{"compound": "gaseous NiH(iPr-amd)⁺", "system": "quartet, cation of: (N,N'-diisopropylacetamidinato)hydridonickel", "method": "r2SCAN-D4//ωB97X-D3(BJ)", "remark": "the doublet is spin-contaminated, so the true gap may differ much; a ground state's spin is unsure", "Eel(doublet) − Eel(quartet) [eV]": -0.05}